NaMn3Ir2As [P4/nmm]
functional: r2SCAN, for its lowest face
surface energy γ: 0.25 J/m^2
workfunction ϕ: 1.99 eV